Simulation summary

| Formula | Symmetry | Method | Remark | Mixing energy relative to Pt<sub>2</sub>Ni<sub>5</sub>Al<sub>7</sub> and Pt<sub>2</sub>Co<sub>5</sub>Al<sub>7</sub> in the P2/m structure [meV per atom] |
|---|---|---|---|---|
| Al<sub>7</sub>Ni<sub>2</sub>Co<sub>3</sub>Pt<sub>2</sub> | P2/m | HSE06 | doubtful: it includes the strain energy of another functional's geometry | -44.67 |